First-principles data

fluorine transfer to the surface (MoF6* → MoF5* + F*) on tetragonal MoSi2(112) with Si termination and an initial Si adatom density of 16.9 nm⁻², 1.24 nm² of surface per periodic cell
functional: harmonic transition-state theory on optB88-vdW//rev-vdW-DF2
remark: the same calculation in rev-vdW-DF2 missed its lab check on clean surfaces' barriers; the layer rearranges into a lower form than its reference; the layer has a lower arrangement that the search missed; the surface itself rearranges; counts from the reactant's rearranged layer; only an estimate, as no saddle converged; further bonds break past the saddle
log10(k_f/s⁻¹) at 200 °C: 12.2
log10(k_f/s⁻¹) at 300 °C: 12.3
log10(k_f/s⁻¹) at 400 °C: 12.4

surface reaction cyclo[CH2CH2CHCHCH](ads) → CpH(ads) + H(ads) on Pt(111)
functional: harmonic transition-state theory on r2SCAN+rVV10//rev-vdW-DF2
remark: the same calculation in rev-vdW-DF2 missed its lab check on barriers
log10(k_f/s⁻¹) at 200 °C: 7.3
log10(k_f/s⁻¹) at 300 °C: 8.3
log10(k_f/s⁻¹) at 400 °C: 9.0
base-10 logarithm of the per-site reverse rate constant in s⁻¹ at 300 °C and unit coverages: 4.1

surface reaction CH3CH_ads → CH2CH_ads + H_ads on single-crystal Ru(10-15)
functional: harmonic transition-state theory on optB88-vdW//rev-vdW-DF2
remark: the same calculation in rev-vdW-DF2 missed its lab check on barriers
log10(k_f/s⁻¹) at 200 °C: 9.8
log10(k_f/s⁻¹) at 300 °C: 10.2
log10(k_f/s⁻¹) at 400 °C: 10.5
base-10 logarithm of the per-site reverse rate constant in s⁻¹ at 300 °C and unit coverages: 7.9

H atom transfer from adsorbed CH3CC to the Si-terminated TaSi2(10-12) surface, leaving CH2CC*
functional: harmonic transition-state theory on r2SCAN+rVV10//rev-vdW-DF2
remark: the same calculation in rev-vdW-DF2 missed its lab check on barriers
log10(k_f/s⁻¹) at 200 °C: -0.5
log10(k_f/s⁻¹) at 300 °C: 1.8
log10(k_f/s⁻¹) at 400 °C: 3.5
base-10 logarithm of the per-site reverse rate constant in s⁻¹ at 300 °C and unit coverages: 5.1

the reaction HCN* → CN* + H* on Si/Ti-terminated C54-TiSi2(131) (axes a < b < c)
functional: harmonic transition-state theory on optB88-vdW//rev-vdW-DF2
remark: the same calculation in rev-vdW-DF2 missed its lab check on barriers; the surface itself rearranges
log10(k_f/s⁻¹) at 200 °C: 6.0
log10(k_f/s⁻¹) at 300 °C: 7.4
log10(k_f/s⁻¹) at 400 °C: 8.3

decomposition of adsorbed Ti(HBr)(NH2)Br3 to adsorbed Ti(NH2)Br3 and adsorbed HBr on N/Ti-terminated TiN(100)
functional: harmonic transition-state theory on optB88-vdW//rev-vdW-DF2
remark: the same calculation in rev-vdW-DF2 missed its lab check on barriers; a bond is so stretched that an adsorbate may be little more than its pieces; freeing the products takes more than this barrier; only an estimate, as no saddle converged; a reactant or product has no intact minimum
log10(k_f/s⁻¹) at 200 °C: 11.5
log10(k_f/s⁻¹) at 300 °C: 11.6
log10(k_f/s⁻¹) at 400 °C: 11.6

the reaction WO2Cl2* + AlH3* → AlH3Cl* + WO2Cl* on W(110)
functional: harmonic transition-state theory on RPBE//rev-vdW-DF2
remark: a pose with a barely broken bond is lower
log10 of the forward rate constant in s⁻¹ at 200 °C, per site at unit coverages: -0.1
log10 of the forward rate constant in s⁻¹ at 300 °C, per site at unit coverages: 2.1
log10 of the forward rate constant in s⁻¹ at 400 °C, per site at unit coverages: 3.6

the reaction CH3C(O)CHC(CH2)O* → CH2C(O)CHC(CH2)O* + H* on Rh(111)
functional: harmonic transition-state theory on r2SCAN+rVV10//rev-vdW-DF2
remark: the same calculation in rev-vdW-DF2 missed its lab check on barriers; the slab's lower magnetic state isn't used
log10(k_f/s⁻¹) at 200 °C: 11.3
log10(k_f/s⁻¹) at 300 °C: 11.5
log10(k_f/s⁻¹) at 400 °C: 11.6
base-10 logarithm of the per-site reverse rate constant in s⁻¹ at 300 °C and unit coverages: 7.1

decomposition of adsorbed Ir(CH2CHCH2)(CO) to adsorbed Ir(CH2CHCH2) and adsorbed CO on Al/Ir-terminated IrAl(110)
functional: harmonic transition-state theory on rev-vdW-DF2
remark: this method missed its lab check on barriers
log10(k_f/s⁻¹) at 200 °C: 6.0
log10(k_f/s⁻¹) at 300 °C: 7.1
log10(k_f/s⁻¹) at 400 °C: 7.9
base-10 logarithm of the per-site reverse rate constant in s⁻¹ at 300 °C and unit coverages: 7.1

the reaction Al(N(CH3)2)2(Cp)* → Al(N(CH3)2)(Cp)* + N(CH3)2* on Al-terminated θ-CuAl2(001)
functional: harmonic transition-state theory on r2SCAN+rVV10//rev-vdW-DF2
remark: the same calculation in rev-vdW-DF2 missed its lab check on barriers
log10(k_f/s⁻¹) at 200 °C: 4.5
log10(k_f/s⁻¹) at 300 °C: 6.1
log10(k_f/s⁻¹) at 400 °C: 7.2
base-10 logarithm of the per-site reverse rate constant in s⁻¹ at 300 °C and unit coverages: 4.0
log10 of the reactive sticking probability at 300 °C: 0.0

the reaction COH* → OH* + C* on Si-terminated MnP-type RhSi(011) (axes b < a < c)
functional: harmonic transition-state theory on r2SCAN+rVV10//rev-vdW-DF2
remark: the same calculation in rev-vdW-DF2 missed its lab check on barriers
log10(k_f/s⁻¹) at 200 °C: 3.1
log10(k_f/s⁻¹) at 300 °C: 4.7
log10(k_f/s⁻¹) at 400 °C: 5.9
base-10 logarithm of the per-site reverse rate constant in s⁻¹ at 300 °C and unit coverages: -5.1

elementary step AlHI2* → AlHI* + I* on the Al-terminated (110) surface of γ-TiAl
functional: harmonic transition-state theory on optB88-vdW//rev-vdW-DF2
remark: the same calculation in rev-vdW-DF2 missed its lab check on barriers
log10(k_f/s⁻¹) at 200 °C: 10.2
log10(k_f/s⁻¹) at 300 °C: 10.6
log10(k_f/s⁻¹) at 400 °C: 10.9
base-10 logarithm of the per-site reverse rate constant in s⁻¹ at 300 °C and unit coverages: 12.2
log10 of the reactive sticking probability at 300 °C: 0.0

decomposition of surface-bound Al(C2H5)(CH3) to surface-bound Al(CH3) and C2H5 on aluminum-terminated Al3Ta(110)
functional: harmonic transition-state theory on RPBE//rev-vdW-DF2
log10(k_f/s⁻¹) at 200 °C: 11.2
log10(k_f/s⁻¹) at 300 °C: 11.4
log10(k_f/s⁻¹) at 400 °C: 11.6
base-10 logarithm of the per-site reverse rate constant in s⁻¹ at 300 °C and unit coverages: 11.8

transfer of one hydrogen atom from adsorbed MoO(NH)(OH) to the Mo/N-terminated β-Mo2N(001) surface to leave adsorbed MoO2(NH)
functional: harmonic transition-state theory on optB88-vdW//rev-vdW-DF2
remark: the same calculation in rev-vdW-DF2 missed its lab check on barriers; the program warned about an electronic state
log10(k_f/s⁻¹) at 200 °C: 5.9
log10(k_f/s⁻¹) at 300 °C: 7.2
log10(k_f/s⁻¹) at 400 °C: 8.1
base-10 logarithm of the per-site reverse rate constant in s⁻¹ at 300 °C and unit coverages: 1.2

the reaction MoH2Cp2* → MoH2(Cp)* + (Cp)* on Mo(110) precovered with 11.4 H per nm², 1.75 nm² cell
functional: harmonic transition-state theory on rev-vdW-DF2
remark: this method missed its lab check on clean surfaces' barriers; an adsorbed state may be short-lived; may be too fast, as any rise to the separated fragments isn't counted
log10(k_f/s⁻¹) at 200 °C: 12.0
log10(k_f/s⁻¹) at 300 °C: 12.1
log10(k_f/s⁻¹) at 400 °C: 12.1

reaction Ti(N(CH3)2)2* → Ti(CH3NCH2)(N(CH3)2)* + H* on Si-terminated TiSi(210) (axes b < c < a)
functional: harmonic transition-state theory on RPBE//rev-vdW-DF2
remark: the barrier may be too low, as DFT didn't follow the whole path
log10(k_f/s⁻¹) at 200 °C: 6.0
log10(k_f/s⁻¹) at 300 °C: 7.2
log10(k_f/s⁻¹) at 400 °C: 8.0
base-10 logarithm of the per-site reverse rate constant in s⁻¹ at 300 °C and unit coverages: 8.0

acac loss from adsorbed SiH2OC(CH3)(CHC(CH3)(O)), giving acac* + SiH2*, on Ni/Si-terminated NiSi(111), acac: acetylacetonate
functional: harmonic transition-state theory on optB88-vdW//rev-vdW-DF2
remark: the same calculation in rev-vdW-DF2 missed its lab check on barriers; a lower path, on which other bonds change too, may exist
log10(k_f/s⁻¹) at 200 °C: 4.3
log10(k_f/s⁻¹) at 300 °C: 6.0
log10(k_f/s⁻¹) at 400 °C: 7.2
base-10 logarithm of the per-site reverse rate constant in s⁻¹ at 300 °C and unit coverages: 3.9

surface reaction CH3C(CH)O_ads → CH3C(C)O_ads + H_ads on single-crystal Co(0001)
functional: harmonic transition-state theory on optB88-vdW//rev-vdW-DF2
remark: the same calculation in rev-vdW-DF2 missed its lab check on barriers
log10(k_f/s⁻¹) at 200 °C: 7.6
log10(k_f/s⁻¹) at 300 °C: 8.7
log10(k_f/s⁻¹) at 400 °C: 9.5
base-10 logarithm of the per-site reverse rate constant in s⁻¹ at 300 °C and unit coverages: 8.9

F atom transfer from adsorbed SiHF2 to the Si-terminated CoSi2(111) surface, leaving SiHF*
functional: harmonic transition-state theory on rev-vdW-DF2
remark: this method missed its lab check on barriers
log10(k_f/s⁻¹) at 200 °C: 7.6
log10(k_f/s⁻¹) at 300 °C: 8.4
log10(k_f/s⁻¹) at 400 °C: 9.0
base-10 logarithm of the per-site reverse rate constant in s⁻¹ at 300 °C and unit coverages: 10.3

decomposition of adsorbed SiCl2N(CH3)2 to adsorbed N(CH3)2 and adsorbed SiCl2 on Co/Si-terminated CoSi(100)
functional: harmonic transition-state theory on rev-vdW-DF2
remark: this method missed its lab check on barriers
log10(k_f/s⁻¹) at 200 °C: 5.0
log10(k_f/s⁻¹) at 300 °C: 6.5
log10(k_f/s⁻¹) at 400 °C: 7.6
base-10 logarithm of the per-site reverse rate constant in s⁻¹ at 300 °C and unit coverages: 9.7

cyclo[CH(SiI2)CHCHCHCH]* → cyclo[CH(SiI)CHCHCHCH]* + I* on the Si-terminated (111) surface of NiSi2
functional: harmonic transition-state theory on rev-vdW-DF2
remark: this method missed its lab check on barriers
log10(k_f/s⁻¹) at 200 °C: 7.5
log10(k_f/s⁻¹) at 300 °C: 8.4
log10(k_f/s⁻¹) at 400 °C: 9.1
base-10 logarithm of the per-site reverse rate constant in s⁻¹ at 300 °C and unit coverages: 7.7

AlCl4* → AlCl3* + Cl* on Al/Ni-terminated NiAl(110)
functional: harmonic transition-state theory on r2SCAN+rVV10//rev-vdW-DF2
remark: the same calculation in rev-vdW-DF2 missed its lab check on barriers
log10(k_f/s⁻¹) at 200 °C: 5.4
log10(k_f/s⁻¹) at 300 °C: 6.6
log10(k_f/s⁻¹) at 400 °C: 7.5
base-10 logarithm of the per-site reverse rate constant in s⁻¹ at 300 °C and unit coverages: 1.6

cyclo[CH(SiH2)CHCHCHCH]* → Cp(ads) + SiH2* on the Si-terminated (10-12) surface of NbSi2
functional: harmonic transition-state theory on RPBE//rev-vdW-DF2
log10(k_f/s⁻¹) at 200 °C: 5.3
log10(k_f/s⁻¹) at 300 °C: 6.9
log10(k_f/s⁻¹) at 400 °C: 8.0
base-10 logarithm of the per-site reverse rate constant in s⁻¹ at 300 °C and unit coverages: 4.7

surface reaction CH2CH2OH_ads → CH2CHOH_ads + H_ads on single-crystal Cu(111)
functional: harmonic transition-state theory on rev-vdW-DF2
remark: this method missed its lab check on barriers
log10(k_f/s⁻¹) at 200 °C: 5.5
log10(k_f/s⁻¹) at 300 °C: 6.9
log10(k_f/s⁻¹) at 400 °C: 7.9
base-10 logarithm of the per-site reverse rate constant in s⁻¹ at 300 °C and unit coverages: 5.8